Sr3ScNb2O9 (P-3m1) by DFT-r2SCAN -> density of states at the Fermi energy 0.23 per eV per atom
D019 GaTi3 (P63/mmc) by DFT-r2SCAN -> unscreened free-carrier plasma energy ħω_p 2.47 eV, lowest of the three principal unscreened plasma energies 1.95 eV, lowest plasmon frequency 16.19 eV, solar absorptance of an opaque sample 41 %, daylight transmission at 10 nm thickness 21 %, hyperbolic spectral bandwidth Δ(ħω) 0.00 eV
Ba4Cr2US9 (P321) by r2SCAN+rVV10 -> calculated direct band gap 0.72 eV, calculated Eg (with SOC) 0.63 eV
Ba3Fe2WO9 (P-3m1) by r2SCAN+U shifted to the HSE06 gap -> optical absorption edge at 1 μm⁻¹ (direct transitions only) 3.83 eV, calculated offset of the absorption onset above the band gap 0.13 eV, optical absorption edge at 10 μm⁻¹ (direct transitions only) 3.99 eV, coefficient of direct absorption for 589 nm light 0.00 per μm, ideal PCE at 0.5 μm absorber thickness (direct transitions only) 0.2 %
CrBeRbTe3 (Cmcm) by r2SCAN+rVV10 -> electric field gradient (EFG) Vzz at rubidium nuclei 2.73 ×10²¹ V/m², Rb-site field-gradient asymmetry parameter 0.53, magnitude of e²qQ/h at the Rb site 8.81 MHz, maximum rubidium nuclear quadrupole resonance (NQR) frequency 4.61 MHz, electric field gradient (EFG) Vzz at beryllium nuclei 0.15 ×10²¹ V/m², Be-site field-gradient asymmetry parameter 0.76
Ge2SiSe4 (P21/c) by r2SCAN+rVV10 -> E_hull 36 meV/atom, cohesive energy 3.71 eV atom⁻¹, density ρ 4.50 g/cm^3
CrMo4Nb (P4/mmm) by DFT-r2SCAN -> local magnetic moment on Nb -0.07 μB, local magnetic moment on Cr 1.31 μB
CrFeRb2F6 (I4/mmm) by r2SCAN+U -> separation of the two highest valence bands in the VBM spin channel 0.70 eV
Pd3B (Imm2) by DFT-r2SCAN -> reflectivity (450 nm) 51 %, reflectivity (550 nm) 57 %, reflectivity (633 nm) 64 %, reflectivity (650 nm) 64 %
Cr3Pt12Al (P4/mmm) by DFT-r2SCAN (remark: metallic, and in good metals electrons carry most of the heat) -> ratio of bulk to shear moduli (K/G) 2.71, vl 4.50 km/s, transverse elastic wave velocity vt 2.24 km/s, average elastic wave velocity vm 2.51 km/s, Debye temperature θD 304 K, κph,min 0.83 W m⁻¹ K⁻¹
HgInSeBr (P3m1) by r2SCAN+rVV10 shifted to the HSE06 gap -> long-wavelength refractive index 2.55, electronic part of the relative permittivity (εel) 6.52, optical constant n at 589 nm 2.83, long-wavelength birefringence 0.257, refractive-index anisotropy at 589 nm 0.452, optical absorption edge at 1 μm⁻¹ (direct transitions only) 1.85 eV
AlPt3B (R-3c) by DFT-r2SCAN -> imaginary part of the dielectric constant due to interband transitions at 3 eV 18, imaginary part of the dielectric constant due to interband transitions at 5 eV 8.4
ScMgPtGa (F-43m) by DFT-r2SCAN -> L* value 71, a* 8, b* 7, chroma in the CIE L*a*b* colour space 10
Ga3RhMg3 (C2/m) by DFT-r2SCAN -> electric field gradient (EFG) Vzz at rhodium nuclei -5.74 ×10²¹ V/m², Rh-site field-gradient asymmetry parameter 0.49
Ti2PdSe4 (C2/m) by DFT-r2SCAN (remark: metallic, and in good metals electrons carry most of the heat) -> ratio of bulk to shear moduli (K/G) 2.37, vl 4.36 km/s, transverse elastic wave velocity vt 2.27 km/s, average elastic wave velocity vm 2.53 km/s, Debye temperature θD 278 K, κph,min 0.67 W m⁻¹ K⁻¹
C14H12BrClN2O4 (P21) by r2SCAN+rVV10 shifted to the HSE06 gap -> refractive index at 589 nm for light polarized at 14° to a 1.76, refractive index at 589 nm for light polarized along b 1.78, refractive index at 589 nm at 12° to the c axis 1.82
Ta2NbW5 (I4/mmm) by DFT-r2SCAN -> average atomic basin volume of tantalum from Bader analysis 14.6 Å^3, average atomic basin volume of niobium from Bader analysis 13.6 Å^3, average atomic basin volume of tungsten from Bader analysis 17.9 Å^3
SnZn2Y2 (P4/mbm) by DFT-r2SCAN -> L* value 78, a* -2, b* 4, chroma in the CIE L*a*b* colour space 5
CuPt2B2 (I4/mmm) by DFT-r2SCAN -> imaginary part of the dielectric constant due to interband transitions at 3 eV 16, imaginary part of the dielectric constant due to interband transitions at 5 eV 8.8
BiNiON (P4/nmm) by DFT-HSE06 -> calculated bandgap 0.00 eV
Ga3InAu4La2 (P-4m2) by DFT-r2SCAN -> Fermi-level density of states g(EF) in the presence of SOC 0.54 per eV per atom
Sb5Se (Imm2) by r2SCAN+rVV10 -> rigidity modulus 18.1 GPa, modulus of elasticity 47.5 GPa, Poisson ratio 0.31, density ρ 6.56 g/cm^3, bulk modulus 41.9 GPa, Ranganathan–Ostoja-Starzewski anisotropy index 4.9
AlMn4Ti3 (P4/mmm) by DFT-r2SCAN -> average atomic basin volume of titanium from Bader analysis 11.1 Å^3, average atomic basin volume of manganese from Bader analysis 17.3 Å^3, average atomic basin volume of aluminum from Bader analysis 12.9 Å^3
IrNiB (F-43m) by DFT-r2SCAN -> unscreened free-carrier plasma energy ħω_p 7.79 eV, lowest plasmon frequency 19.05 eV, −ε1/ε2 at 633 nm 0.55, solar absorptance of an opaque sample 31 %, daylight transmission at 10 nm thickness 25 %, average imaginary part of the interband relative permittivity (800–2500 nm) 27